Simulation summary

We ran transition-state theory on r²SCAN+rVV10 on dimethylbis(methylcyclopentadienyl)hafnium adsorbed on a full inhibitor layer of acetylacetone (enol) (bound by Hacac → C5H7O2* + ½ H2; 2.7 per nm²), less one molecule per cell, on clean W(110) surface (1.48 nm² surface unit cell) (remark: not checked against measurements; with estimated vibrations) and found that its Arrhenius E_des for intact molecular desorption at 250 °C is 1.85 eV, its log10 of the desorption prefactor of the molecularly adsorbed species in s⁻¹ at 250 °C is 20.1, its decadic logarithm of the molecular desorption rate constant in s⁻¹ at 150 °C is -1.9, its decadic logarithm of the molecular desorption rate constant in s⁻¹ at 250 °C is 2.3 and its decadic logarithm of the molecular desorption rate constant in s⁻¹ at 350 °C is 5.2.
We ran HSE06-D3(BJ)//r²SCAN+rVV10 on H2O adsorbed on a full inhibitor layer of 1-hexyne (bound by BuCCH + OH* → C6H9* + H2O; 5.0 per nm²) on a-HfO₂ with a surface OH coverage of 6.7 per nm² (1.19 nm² surface unit cell) (remark: r2SCAN+rVV10 missed its lab check on layers' densities and losses; one patch of a glass that a learned potential made; the reference surface relaxed to a lower form) and found that its energy of molecular adsorption, with negative values meaning bound is -0.82 eV.
When the reaction C4H9S* → C4H9* + S* at a full inhibitor layer of butanethiol (bound by BuSH → C4H9S* + ½ H2; 5.6 per nm²) on clean Cu(110) surface (1.08 nm² surface unit cell) is calculated with r²SCAN+rVV10 (remark: this method missed its lab check on layers' densities and losses; a surface atom is also pulled from its site; other bonds change too; the products may lie far above their lowest places), the reaction energy to the adsorbed products is 0.27 eV.
When the reaction C4H10O3P* + H2 → BuPO3H2 + H* at a full inhibitor layer of butylphosphonic acid (bound by BuPO3H2 → PC4H10O3* + ½ H2; 5.6 per nm²) on clean TiN (100) facet (at a gas pressure of 10 Pa, in a 1.78 nm² simulation cell) is calculated with transition-state theory on optB88-vdW//r²SCAN+rVV10 (remark: r2SCAN+rVV10 missed its lab check on layers' densities and losses; a higher saddle may lie on the way), the log₁₀ of the net reaction rate per surface site (s⁻¹) at 150 °C, side reactions ignored is -36.8, the log₁₀ of the net reaction rate per surface site (s⁻¹) at 250 °C, side reactions ignored is -27.5, the log₁₀ of the net reaction rate per surface site (s⁻¹) at 350 °C, side reactions ignored is -21.2 and the log₁₀ of the net reaction rate per surface site (s⁻¹) at 450 °C, side reactions ignored is -16.9.
When HfCl4 adsorbed on a full inhibitor layer of (dimethylamino)trimethylsilane (bound by SiMe3(NMe2) + H* → SiC3H9* + C2H7N; 2.5 per nm²), less one molecule per cell, on α-cristobalite SiO₂(101) slab terminated by single silanols at a coverage of 4.9 nm⁻² (1.63 nm² surface unit cell) is calculated with transition-state theory on r²SCAN+rVV10 (remark: not checked against measurements; with estimated vibrations), the Arrhenius E_des for intact molecular desorption at 250 °C is 1.13 eV, the log10 of the desorption prefactor of the molecularly adsorbed species in s⁻¹ at 250 °C is 18.1, the decadic logarithm of the molecular desorption rate constant in s⁻¹ at 150 °C is 4.6, the decadic logarithm of the molecular desorption rate constant in s⁻¹ at 250 °C is 7.2 and the decadic logarithm of the molecular desorption rate constant in s⁻¹ at 350 °C is 8.9.
When the reaction HfCl4 → HfCl3* + Cl* at a full inhibitor layer of butanethiol (bound by BuSH + OH* → C4H9S* + H2O; 5.8 per nm²) on hydroxylated hexagonal La2O3(0001), with 10.0 OH per nm² (1.20 nm² cell) is calculated with rev-vdW-DF2//r²SCAN+rVV10 (remark: not checked against measurements; an unconfirmed saddle; the inhibitors move aside, over an unknown barrier; the slab has a lower form; the surface has many forms, and lower ones may exist), the apparent barrier (transition state vs. separated reactants) is 2.15 eV, the Ea from the adsorbed state is 2.46 eV and the shift of the transition-state energy by the inhibitor, inhibited less uninhibited surface, each at its best site is 4.88 eV.
When MoO2Cl2 adsorbed on a full inhibitor layer of hexanethiol (bound by HexSH → C6H13S* + ½ H2; 5.9 per nm²), less one molecule per cell, on clean Mo(110) surface (at a gas pressure of 10 Pa, in a 1.54 nm² simulation cell) is calculated with transition-state theory on optB88-vdW//r²SCAN+rVV10 (remark: not checked against measurements; it binds more strongly between the inhibitors; the adsorbed precursor is ionized, so this holds only at about one per cell; the reference layer relaxed to a lower form; with estimated vibrations), the base-10 logarithm of the equilibrium fractional coverage of the intact adsorbate at 400 °C, without reactions is -6.7.
We ran transition-state theory on r²SCAN+rVV10 on the reaction [C4H10Si]* + Ru(tmm)(CO)3 → [C4H10Si]Ru(tmm)(CO)2* + CO (Ru(tmm)(CO)3 = tricarbonyl(trimethylenemethane)ruthenium) at a full inhibitor layer of butylsilane (bound by SiH3(nBu) → SiC4H10* + H2; 6.3 per nm²), less one molecule per cell, on clean Ru(0001) surface (at a gas pressure of 10 Pa, in a 1.57 nm² simulation cell) (remark: not checked against measurements; a structure isn't fully relaxed; from a constrained structure, not a true saddle; the reference layer relaxed to a lower form; with estimated vibrations) and found that its log10 A (s⁻¹), reaction from the adsorbed state, 250 °C is 12.5 and its log10 of the surface reaction rate constant relative to the adsorbed state, k in s⁻¹, T = 250 °C is -51.8.
When the reaction Mo(C6H6)2 → C12H11Mo* + H* (by C-H scission) on native cobalt oxide, modelled as wurtzite CoO(0001) with 5.7 bridging OH/nm² (1.40 nm² surface unit cell) is calculated with HSE06-D3(BJ)//r²SCAN+rVV10 (remark: r2SCAN+rVV10 missed its lab check on barriers; a lower path may exist), the Ea from the adsorbed state is 2.26 eV.
We ran rev-vdW-DF2//r²SCAN+rVV10 on the reaction Ru(tmm)(CO)3 → Ru(tmm)(CO)2* + CO (Ru(tmm)(CO)3 = tricarbonyl(trimethylenemethane)ruthenium) at a full inhibitor layer of butylphosphonic acid (bound by BuPO3H2 + OH* → PC4H10O3* + H2O; 3.4 per nm²), less one molecule per cell, on model native oxide of Mo: a-MoO₃, 4.1 OH nm⁻² (1.46 nm² surface unit cell) (remark: not checked against measurements; a structure isn't fully relaxed; from a constrained structure, not a true saddle; one patch of a glass that a learned potential made; the reference layer relaxed to a lower form) and found that its apparent barrier (transition state vs. separated reactants) is 1.85 eV, its Ea from the adsorbed state is 2.40 eV and its shift of the transition-state energy by the inhibitor, inhibited less uninhibited surface, each at its best site is 0.99 eV.